Computed values

Q: What does r2SCAN+rVV10 give for a surface Hf atom (bonded to 6 O, and to O of the adsorbate; 1.6 Å below the adsorbate-free surface's top heavy atom; one of 2 alike) beside the adsorbed product of the step O-H* + Si(OEt)4 → O-Si(OEt)3* + EtOH on hydroxylated m-HfO2(-111) with terminal and bridging OH coverages of 2.3 and 2.3 nm⁻² (adsorbed at a surface density of 0.76 × 10¹⁴ per cm²) (remark: the product may have lower forms)?
A: The minimum Hf–O bond length is 2.03 Å, the maximum Hf–O bond length is 2.21 Å and the surface–adsorbate Hf–O bond length is 2.20 Å.

Q: What does HSE06 on r2SCAN+rVV10 geometries give for the (10-10)-oriented 180° wall in LiTaO3 (R3c) (X wall, +2% biaxial strain in the (0001) plane) (remark: not checked against measurements; the cell's two walls differ)?
A: The domain wall energy per unit area is 73.9 mJ/m² and the Peierls barrier of the domain wall per unit area is 6.3 mJ/m².

Q: What does binary-encounter-Bethe (BEB) theory on Hartree-Fock orbitals with an ωB97M-V threshold give for gaseous Si(CH2tBu)F3 (name: trifluoro(neopentyl)silane) (remark: not checked against measurements)?
A: The total electron ionization cross section at 12 eV is 0.0687 Å², the total electron ionization cross section at 15 eV is 0.795 Å², the total electron ionization cross section at 20 eV is 3.67 Å², the total electron ionization cross section at 30 eV is 9.41 Å², the total electron ionization cross section at 50 eV is 15.0 Å² and the total electron ionization cross section at 70 eV is 16.7 Å².

Q: What does scalar-relativistic ωB97M-V give for an isolated pair of neutral K and Sc atoms (lowest electronic state found, relative to the separate atoms) (remark: not checked against measurements)?
A: The interaction energy ΔE_int at 0.5 Å is 878.5 eV, the interaction energy ΔE_int at 0.6 Å is 532.0 eV, the interaction energy ΔE_int at 0.7 Å is 333.3 eV, the interaction energy ΔE_int at 0.8 Å is 206.2 eV, the interaction energy ΔE_int at 0.9 Å is 130.7 eV and the interaction energy ΔE_int at 1 Å is 89.15 eV.

Q: What does harmonic transition-state theory on r2SCAN+rVV10//rev-vdW-DF2 give for the reaction Rh(EtCp)(cod)* + O* → Rh(cyclo[CCH2CH2CHCHCH2CH2CH])(EtCp)* + OH* on Rh(211) (cod: 1,5-cyclooctadiene) (remark: the same calculation in rev-vdW-DF2 missed its lab check on barriers; the barrier may be far too high, as the path may not begin at the reactant's lowest pose; the slab's lower magnetic state isn't used)?
A: The lg(k_f/s⁻¹) at 200 °C, site-normalised, unit coverages is 4.5, the lg(k_f/s⁻¹) at 300 °C, site-normalised, unit coverages is 5.9, the lg(k_f/s⁻¹) at 400 °C, site-normalised, unit coverages is 6.8 and the log10 of the reverse rate coefficient in s⁻¹ per surface site at 300 °C, for unit coverages of the reacting species is 0.5.

Task: estimate the r2SCAN+rVV10 result for a surface N atom (bonded to H and Si, and to Hf of the adsorbate; accepting an H bond from N, donating an H bond to N; 0.1 Å above the adsorbate-free surface's top heavy atom) beside the adsorbed product of the step N-H* + Hf(MeCp)2Me(OMe) → N-Hf(MeCp)2(OMe)* + CH4 on β-Si3N4(0001) surface with 6.0 NH2 and 6.0 NH groups per nm² (adsorbed at a surface density of 0.67 × 10¹⁴ per cm²) (remark: the product may have lower forms).
Answer: nitrogen–hydrogen bond length 1.03 Å, nitrogen–silicon bond length 1.72 Å, surface–adsorbate N–Hf bond length 2.08 Å, acceptor···H separation in the H bond accepted from N–H 2.36 Å and H-bond distance between its own H and the accepting N atom 2.06 Å

Q: What does DFT-HSE06 give for a Ga dangling bond (backed by three N) near the interface of SiO2 on the polar faces of GaN (0.7 Å into the GaN from interface 1, the Ga face, (0001), of GaN against SiO2, total charge +1, reaction: Ga-H + H on an anion → bare Ga + H2) (remark: one path at one site in one model; an end point may not be fully relaxed; not checked against measurements)?
A: The E_a,fwd is 0.54 eV.

Q: What does PW6B95-D3(BJ)//ωB97X-D3(BJ) (ωB97X-V for some structures) give for the gas-phase oxidative addition Ru(C6H6) + H2O → RuH(C6H6)(OH) (remark: the same calculation in ωB97M-V missed its lab check on activation energies)?
A: The activation enthalpy ΔH‡ at 298 K for the singlet pathway from isolated reactants is 27.5 kJ mol⁻¹.

Q: What does r2SCAN+rVV10 give for HfCl4 adsorbed on a full inhibitor layer of (3-aminopropyl)triethoxysilane (bound by APTES + H* → SiC7H18NO2* + C2H6O; 1.4 per nm²), less one molecule per cell, on amorphous SiO2 with 4.1 OH per nm² (1.45 nm² cell) (remark: not checked against measurements; one patch of a glass that a learned potential made; the slab has a lower form)?
A: The adsorption energy for molecular (undissociated) adsorption, negative if favorable is -1.82 eV.

Q: What does LAK on r2SCAN geometries give for a Ga atom (bonded to 5 O; 3.81 Å from the defect) at interstitial H (charge +1; as a hydroxyl; nearest metals Ga at 2.3 Å, Zn at 2.5 Å, Ga at 2.5 Å, Ga at 2.5 Å and Zn at 2.8 Å) in amorphous In-Ga-Zn-O (In:Ga:Zn = 1:4:1) (remark: such values missed their lab check; a learned potential made the glass)?
A: The ⁷¹Ga quadrupolar coupling constant C_Q is 9.1 MHz.

Task: estimate the DFT-PBEsol result for chemical (antisite) disorder in Al3Ru2 (I4/mmm, No. 139) (degree of long-range order η = 0.75, 1 for perfect order, 0 for a random alloy) (remark: run without spin, though such a defect may be magnetic).
Answer: density of states at the Fermi level 0.44 states/(eV atom) and excess energy per atom over the defect-free crystal 0.179 eV per atom

Task: estimate the optB88-vdW//rev-vdW-DF2 result for the loss of one H atom from adsorbed CH3NH to the Al/Co-terminated CoAl(110) surface, leaving CH2NH* and H* (remark: not checked against measurements).
Answer: reaction energy for separately adsorbed reactants and products -0.45 eV

Task: estimate the rev-vdW-DF2 result for a Mo adatom on bare ZrN(100) (remark: the same calculation in r2SCAN+rVV10 missed its lab check on metal adatoms; the program warned about an electronic state).
Answer: ΔE_ads from the free atom (negative = exothermic) -3.436 eV

Task: estimate the PBEsol ΔSCF on r2SCAN+rVV10 geometries result for a C atom (bonded to H, 2 C and Ru; one of 6 alike) of intact adsorbed (benzene)(1,3-cyclohexadiene)ruthenium on Mo(110) slab with a p(2×1) array of O adatoms in threefold-coordinated hollows (½ monolayer) (adsorbed at a surface density of 0.89 × 10¹⁴ per cm²) (remark: not checked against measurements; partly dissociated, with a bond stretched by over 18%; at best metastable, as a reacted form is lower).
Answer: core-level C 1s binding-energy shift (relative to C bonded to H, 2 C and Ru in gaseous Ru(C6H6)(chd), 1.42, 1.43 and 2.13 Å from its heavy neighbours, after adding the adsorbate-free surface's work function) -0.35 eV

Task: estimate the r2SCAN+rVV10 result for one H2 molecule on free-standing monolayer 1H-WS2 with one S vacancy in the upper face (in its physisorption well on the upper side) (remark: the molecule can also react with the sheet).
Answer: height of its centre of mass above the sheet's mid-plane 3.80 Å, lateral center-of-mass offset from the defect center 0.03 Å, acute angle between the molecule's axis and the sheet's normal 22 degrees, net Bader charge on the molecule -0.01 e, nearest H–W distance (H in the molecule, W in the sheet) 3.83 Å and nearest H–S distance (H in the molecule, S in the sheet) 3.49 Å

Q: What does transition-state theory on rev-vdW-DF2//r2SCAN+rVV10 give for the reaction H* + H* → H2(g) (recombinative desorption) at the two atoms of one dimer (Si-H and Si-H) on Si(001) surface with a 2×1 surface unit cell and H termination (2.36 nm² supercell) (remark: r2SCAN+rVV10 missed its lab check on barriers)?
A: The log10 of the rate constant in s⁻¹ at 400 °C is -5.0, the log10 of the rate constant in s⁻¹ at 600 °C is -0.7, the log10 of the rate constant in s⁻¹ at 800 °C is 1.9 and the log10 of the rate constant in s⁻¹ at 1000 °C is 3.7.

Q: What does RPBE on rescaled r2SCAN geometries give for interstitial F diffusion in AlIr (Pm-3m, No. 221) (remark: not checked against measurements; the real crystal is probably full of vacancies, unlike this ideal one)?
A: The 3D migration energy barrier E_m without zero-point correction is 0.37 eV and the migration energy E_m for three-dimensional diffusion including r2SCAN ZPE is 0.36 eV.

Task: estimate the r2SCAN with half a core hole result for an O atom (neighbours Ga at 2.01 Å (which has 5 O), In at 2.20 Å (5 O), In at 2.20 Å (5 O), In at 2.27 Å (5 O)) in amorphous In-Ga-Zn-O (In:Ga:Zn = 3:1:1) (defect-free quenched configuration #3, spectral broadening 1 eV, measured ZnO peak used as the energy calibration standard) (remark: such values missed their lab check; a learned potential made the glass).
Answer: rising-edge energy at 0.25 Mb in the O K-edge absorption spectrum 531.58 eV, O K-edge XAS intensity-weighted average energy (IWAE, 528–548 eV) 538.67 eV, O K-edge XANES peak energy (peak 1 of 5) 533.1 eV, energy of the 2nd of 5 maxima in the oxygen K-edge X-ray absorption spectrum 534.8 eV, hν at O K-edge XAS peak 3 of 5 536.3 eV and oxygen K-edge absorption peak energy (4th of 5 peaks) 538.8 eV

Task: estimate the ωB97M-V//ωB97X-D3(BJ) result for the gas-phase dissociation CuCl(OH2)⁻ (in loosely held pieces) → Cu(OH2)⁻ (as loosely held pieces) + Cl (remark: not checked against measurements).
Answer: dissociation energy at 0 K 3.98 eV

Task: estimate the a collision-limit estimate on ωB97M-V//PBE0-D3(BJ) result for the gas-phase reaction Si(OMe)3(OSiMe3) → Si(OMe)3 + OSiMe3 (remark: not checked against measurements).
Answer: log10 of the upper limit to the high-pressure-limit rate constant (s⁻¹) at 200 °C -46.7, log10 of the upper limit to the high-pressure-limit rate constant (s⁻¹) at 300 °C -35.0 and log10 of the upper limit to the high-pressure-limit rate constant (s⁻¹) at 400 °C -26.8

Task: estimate the r2SCAN+rVV10 result for a metal-ferroelectric-metal stack of (111)-oriented Pca2_1 Hf0.5Zr0.5O2 and Si-terminated CoSi2(111) at zero bias (6 cation planes thick, ordered alloy, fluorite-type CoSi2 strained to fit the film, abrupt single-domain model, polarization counted from cubic fluorite, at the interface that the polarization points toward) (remark: not checked against measurements).
Answer: areal density of contacts between zirconium in the film and cobalt in the electrode 4.4 per nm², minimum Zr(film)–Co(electrode) interatomic distance d_min 3.24 Å and mean interfacial bond length between film Zr and electrode Co 3.32 Å

Q: What does DFT-r2SCAN give for Ca/Si co-substituted wurtzite AlN with cation-site fractions of 8.33% Ca and 8.33% Si (stress-free, Al40Ca4Si4N48 SQS supercell, one configuration)?
A: The static dielectric constant in the c-plane, strain-clamped is 8.41 and the static dielectric constant along c at fixed strain is 9.96.

Task: estimate the RPBE//r2SCAN+rVV10 result for the reaction OH(surface) + HCl(g) → Cl(surface) + H2O(g) on OH-terminated a-Al2O3 (rearranged) after substitution of Cl for 5.4 OH per nm² (1.11 nm² supercell) (remark: not checked against measurements; a rebuilt layer, which a real surface needn't reach; one patch of a glass that a learned potential made).
Answer: mean ΔE_rxn from zero up to this coverage -0.05 eV and mean reaction energy between 3.6 nm⁻² and this coverage 0.09 eV

Task: estimate the ωB97M-V//r2SCAN+rVV10 result for MoO2Cl2 adsorbed on ZnO(0001) (wurtzite, hydroxylated, bridging OH 5.6/nm²) (surface cell area 1.08 nm²) (remark: not checked against measurements; includes a rearrangement of the surface; the polar slab has an unscreened field).
Answer: adsorption energy for molecular (undissociated) adsorption, negative if favorable -3.55 eV